crystal & symmetry & case & functional & nearest-neighbor V-C distance (charge state +1) [Å] & displacement of V from the lattice site in charge state +1 [Å] & nearest-neighbor V-C distance (charge state 0) [Å] & displacement of V from the lattice site in charge state 0 [Å] & nearest-neighbor V-C distance (charge state -1) [Å] & displacement of V from the lattice site in charge state -1 [Å] \\
\hline
carbon & Fd-3m & substitutional vanadium atom & HSE06 hybrid DFT & 1.74 & 0.54 & 1.78 & 0.06 & 1.80 & 0.02 \\